Pt5 V1 (Cmmm), lattice fixed to that of TiPt5
functional: HSEsol
density of states within about 0.2 eV of the Fermi level: 0.583 states/eV per atom
spin polarisation near the Fermi level: 23.94 %
largest spin moment on one atom: 1.838 μB

RuAuZn2 (P4/mmm)
functional: GGA-PBEsol
density of states within about 0.2 eV of the Fermi level: 0.399 states/eV per atom
mean Fermi velocity: 5.144 10⁵ m/s
shear modulus (Hill average): 73.99 GPa
Young's modulus (Hill average): 195.5 GPa
elastic constant C11: 277.9 GPa
elastic constant C12: 124.0 GPa

C1 Ga1 Mo2 (R3m)
functional: r²SCAN
density of states within about 0.2 eV of the Fermi level: 0.485 states/eV per atom
mean Fermi velocity: 4.779 10⁵ m/s
Drude plasma energy (mean over directions): 5.070 eV
Drude plasma energy (in the basal plane): 5.737 eV
Drude plasma energy (along c): 3.357 eV
resistivity times mean free path, ρλ (mean over directions): 11.19 10⁻¹⁶ Ω m²

Al1 Pt2 Si1 Sr1 (I-4m2), lattice fixed to that of SrPt2GaAl
functional: HSE
density of states within about 0.2 eV of the Fermi level: 0.424 states/eV per atom

Ag1 Pd2 V1 (P4/mmm)
functional: HSE
density of states within about 0.2 eV of the Fermi level: 0.587 states/eV per atom
mean Fermi velocity: 5.422 10⁵ m/s

Ir1 Mo7 (Pm-3), lattice fixed to that of Ta7Ir
functional: LAK
remark: doubtful
density of states within about 0.2 eV of the Fermi level: 0.848 states/eV per atom

C4 Si3 W1 (Amm2), under biaxial strain of -3% in the (001) plane
functional: MGGAC
density of states within about 0.2 eV of the Fermi level: 0.188 states/eV per atom

ScNb2Zn (P4/mmm)
functional: LDA (VWN)
density of states within about 0.2 eV of the Fermi level: 1.121 states/eV per atom